DFT results

Hf3PN6 (space group Cmc21) was studied in DFT (r2SCAN), where its partial DOS of Hf 5d states at E_F per eV and Hf atom equals 0.033, its partial DOS of P 3p states at E_F per eV and P atom equals 0.003 and its partial DOS of N 2p states at E_F per eV and N atom equals 0.12.